Simulation summary

When Ti3TaIn2 (P4/mmm, no. 123) is calculated with r2SCAN+SOC, the formation energy is -0.20 eV/atom.